Mg2ZnO3 (space group C2/m), -1% biaxial strain in the (001) plane
functional: PBEsol
unit cell dimension a: 9.382 Å
length of lattice vector b: 4.187 Å
c-axis lattice parameter: 6.010 Å
density ρ: 4.794 g cm⁻³
nearest-neighbor distance averaged over all atoms: 2.086 Å
minimum first-shell coordination distance d_min of Mg: 2.079 Å